Computed values

When substitutional tungsten on the calcium site (W$_{\mathrm{Ca}}$) in Bi$_{4}$CaTi$_{3}$ (Fmmm, orthorhombic) (1 in 4) is calculated with HSE06, the electronic density of states near the Fermi level (within about 0.4 eV) is 0.354 states/eV per atom.
When Cd$_{3}$Cu$_{2}$PtY$_{3}$ (P$\bar{6}$2m, hexagonal) is calculated with LDA, the electronic density of states near the Fermi level (within about 0.4 eV) is 0.803 states/eV per atom.
We ran HSE03 on Ge$_{7}$Rh$_{5}$ (I4mm, tetragonal) and found that its electronic density of states near the Fermi level (within about 0.4 eV) is 0.349 states/eV per atom.
When Ga$_{2}$HfTi$_{2}$ (P4/mbm, tetragonal) is calculated with OFR2, the electronic density of states near the Fermi level (within about 0.4 eV) is 0.976 states/eV per atom.
When the neutral vanadium vacancy (Vac$_{\mathrm{V}}$) (next to 13 V and 1 Zn) in V$_{8}$Zn (I4/mmm, tetragonal) (27-atom cell) is calculated with HSE06, the electronic density of states near the Fermi level (within about 0.4 eV) is 0.834 states/eV per atom.
When substitutional germanium on the silicon site (Ge$_{\mathrm{Si}}$) (next to 2 Pd, 2 Si and 4 Ti) in PdSi$_{4}$Ti$_{2}$Zr (Pm, monoclinic) (25% Ge) is calculated with PBEsol, the electronic density of states near the Fermi level (within about 0.4 eV) is 0.486 states/eV per atom.
We ran optB88-vdW on substitutional tin on the iridium site (Sn$_{\mathrm{Ir}}$) in IrMo$_{3}$ (Pm$\bar{3}$n, cubic) (1 in 8) and found that its electronic density of states near the Fermi level (within about 0.4 eV) is 1.036 states/eV per atom.
When CuPtW (P4/nmm, tetragonal) is calculated with HSE06, the electronic density of states near the Fermi level (within about 0.4 eV) is 0.292 states/eV per atom.
When Al$_{3}$BaCu$_{2}$ (P6/mmm, hexagonal) is calculated with r2SCAN+rVV10, the electronic density of states near the Fermi level (within about 0.4 eV) is 0.343 states/eV per atom.
We ran HSE06 on Hf substituting for Ca (7-fold site) in Ca5Ir3O12 (P-62m) (1 in 10) (remark: doubtful: the average over energy may be far from the value at the Fermi level itself, and can even change the other way) and found that its electronic density of states near the Fermi level (within about 0.4 eV) is 0.294 states/eV per atom.
We ran PBEsol+SOC on substitutional tin on the indium site (Sn$_{\mathrm{In}}$) in InIr$_{2}$U$_{2}$ (P4/mbm, tetragonal) (1 in 6) and found that its electronic density of states near the Fermi level (within about 0.4 eV) is 1.892 states/eV per atom, its total spin moment per cell is 5.445 μB, its maximum spin magnetic moment on a single atom is 0.482 μB and its max. abs. orbital moment on a single atom is 0.827 μB.
We ran HSE06 on a neutral iridium-on-aluminum antisite (Ir$_{\mathrm{Al}}$) (11-fold site) in Al$_{5}$HfIr (P4/mmm, tetragonal) (56-atom cell) and found that its electronic density of states near the Fermi level (within about 0.4 eV) is 0.245 states/eV per atom.
We ran r2SCAN-L on substitutional gallium on the aluminum site (Ga$_{\mathrm{Al}}$) in Al$_{2}$Ir$_{3}$Ta (P4/mmm, tetragonal) (1 in 8) and found that its electronic density of states near the Fermi level (within about 0.4 eV) is 0.302 states/eV per atom.
When a neutral Ni vacancy in NiAg2Cu4 (I4mm) (35-atom cell) is calculated with r2SCAN+rVV10, the electronic density of states near the Fermi level (within about 0.4 eV) is 0.402 states/eV per atom.
When In$_{2}$ScZr$_{9}$ (P4/mmm, tetragonal) is calculated with r2SCAN, the electronic density of states near the Fermi level (within about 0.4 eV) is 1.042 states/eV per atom.
We ran LDA on C$_{3}$N$_{4}$Nb$_{4}$Ta$_{3}$ (P3m1, trigonal) and found that its electronic density of states near the Fermi level (within about 0.4 eV) is 0.436 states/eV per atom.